According to LDA, the Sn2Ge3C(100) surface [Imm2, #44] (7.8 Å thick film) has a surface energy of 0.78 J/m².

At the LDA level, the AuCu4(110) surface [I4/m, #87] (12.4 Å thick film) (remark: doubtful: it includes the strain energy of another functional's geometry) shows a surface energy of 2.27 J/m². In the lab, Cu0.8Au0.2 (alloy) shows a mean surface energy of 1.16 J/m² (1123 K).

According to WC, the YScPd(001) surface [Pnma, #62] (16.6 Å thick film) (remark: doubtful: it includes the strain energy of another functional's geometry) has a surface energy of 1.41 J/m².

According to HSEsol+SOC, the CaLa2Zn(001) surface [Immm, #71] (6.1 Å thick film) (remark: doubtful: it includes the strain energy of another functional's geometry) has a surface energy of 1.05 J/m².

According to r2SCAN, the RuIrCu(001) surface [P4/nmm, #129] (10.8 Å thick film) has a surface energy of 3.35 J/m².

At the r2SCAN+rVV10+SOC level, the IrPtGe4(110) surface [I41/amd, #141] (6.3 Å thick film) (remark: doubtful: it includes the strain energy of another functional's geometry) shows a surface energy of 1.28 J/m².

At the r2SCAN level, the Na2PtS2(010) surface [Immm, #71] (9.9 Å thick film) shows a surface energy of 0.57 J/m².

At the r2SCAN level, the CoCu3Sn6(001) surface [P21/c, #14] (4.6 Å thick film) shows a surface energy of 0.72 J/m².

At the HSE06 level, the AlCu(010) surface [P21/m, #11] (8.0 Å thick film) (remark: doubtful: it includes the strain energy of another functional's geometry) shows a surface energy of 1.28 J/m².

At the r2SCAN+rVV10 level, a (10-10)-oriented surface of strontium nickelate (SrNiO3) [P63mc, #186] (4.6 Å thick film) shows a surface energy of 0.91 J/m².

At the r2SCAN level, the (010) surface of AgSn5 [Cmmm] (14.7 Å film) shows a surface energy of 0.25 J/m².

According to PBEsol, the CoPTe(010) surface [Pca21, #29] (11.6 Å thick film) has a surface energy of 0.82 J/m².

According to BEEF-vdW, the Ru2CoNiGe4(010) surface [Cm, #8] (9.3 Å thick film) (remark: doubtful: it includes the strain energy of another functional's geometry) has a surface energy of 1.48 J/m².

According to PBEsol, the NiAlS2(110) surface [I-42d, #122] (3.7 Å thick film) has a surface energy of 0.52 J/m².

At the r2SCAN+rVV10+SOC level, the AuAg2In(100) surface [I-4m2, #119] (4.2 Å thick film) (remark: doubtful: it includes the strain energy of another functional's geometry) shows a surface energy of 1.09 J/m².

According to MACE-MPA-0 (machine-learned potential), the ordered In0.6Ga0.4Te(010) surface [C2/m, #12] (8.5 Å thick film) has a surface energy of 0.14 J/m².

According to PBEsol, the (100) surface of BaMgPtGe2 [I-4m2] (6.6 Å film) has a surface energy of 0.93 J/m².

According to r2SCAN+D3(BJ)-ATM, the Cd2OSe(100) surface [Cmc21, #36] (9.3 Å thick film) (remark: doubtful: it includes the strain energy of another functional's geometry) has a surface energy of 0.68 J/m².

At the r2SCAN level, the WNi3Zn2(101) surface [P4/mmm, #123] (5.1 Å thick film) shows a surface energy of 2.34 J/m².

At the optB88-vdW level, the (10-10) surface of CrRh5 [P-62m] (4.0 Å film) (remark: doubtful: it includes the strain energy of another functional's geometry) shows a surface energy of 2.79 J/m².

At the r2SCAN level, a (101)-oriented surface of cadmium oxide (CdO) [I4/mcm, #140] (8.0 Å thick film) shows a surface energy of 0.78 J/m². As measured, CdO (Fm-3m) has a mean surface energy of 0.5 J/m² (rough surface enthalpy from heat of dissolution of powder, heat of solution calorimetry).

At the HISS level, the (111) surface of vacancy-ordered double perovskite K2TiCl6 [Fm-3m] (16.9 Å film) (remark: doubtful: it includes the strain energy of another functional's geometry) shows a surface energy of 0.05 J/m².

At the HISS level, the (10-11) surface of IrCo [P-3m1] (4.4 Å film) (remark: doubtful: it includes the strain energy of another functional's geometry) shows a surface energy of 2.72 J/m².

According to PBEsol, the (11-20) surface of Mg2Pb3S4Se [R-3m] (6.0 Å film) has a surface energy of 0.63 J/m².